RuCo2CuAl4 (I4/mmm, no. 139) by PET-OMat-S (machine-learned potential) -> E_form -0.54 eV atom⁻¹
CdTiTeO6 (P312), (11-20) surface, 5.2 Å film by HSEsol -> E_vac − E_VBM 8.70 eV
ZrAuCu (I4mm, no. 107), (100)-oriented surface, 6.8 Å thick layer by GGA-PBEsol -> WF 3.90 eV
Mg2La3In (C2/m), Sn substituting for In, 1 in 4 by r²SCAN -> electronic density of states near the Fermi level (within about 0.4 eV) 0.879 states/eV per atom
Sc3Ir2In3 (P-62m), (10-10) surface, 12.8 Å film by PET-OMAD-S (machine-learned potential) -> E_surf 1.68 J/m2
LaAu10Ag2 (P-1), Pb substituting for Ag, 1 in 4 by r2SCAN+rVV10 -> electronic density of states near the Fermi level (within about 0.4 eV) 0.326 states/eV per atom
V2CuAl (P4/mmm) by HSEsol -> electronic density of states near the Fermi level (within about 0.4 eV) 0.633 states/eV per atom
InAl2B2As5 (Cm) by GGA-PBEsol -> elastic Debye temperature θD 394.9 K
SrZn2GeSi (I4mm, no. 107), (100)-oriented surface, 4.3 Å thick layer by GGA-PBEsol -> E_surf 0.94 J/m2
CoSn4 (P4/nbm) by PBEsol+DMFT -> calculated electronic band gap 0.00 eV
LaPdAs (P6_3/mmc, no. 194), (11-20)-oriented surface, 4.4 Å thick layer by GGA-PBEsol -> E_vac − E_VBM 4.08 eV
YMoO3 (Pnma), (100) surface, 11.8 Å film by r²SCAN (remark: not the ground state) -> max. atomic spin moment ms 1.859 μ_B
β-strontium hafnium sulfide, (100)-oriented surface, 7.0 Å thick layer by r²SCAN -> E_surf 0.63 J/m2
iridium oxide (P4_2/mnm, no. 136), Mn at the Ir position (Mn_Ir), 1 of 8 replaced by r2SCAN+rVV10 -> ΔE_sub -3.05 eV
C54 titanium digermanide (Fddd, no. 70), (001)-oriented surface, 10.9 Å thick layer by GGA-PBEsol -> E_surf 1.76 J/m2
Zr4CuGa (P4/mcc, no. 124) by GGA-PBEsol -> bulk modulus B0 115 GPa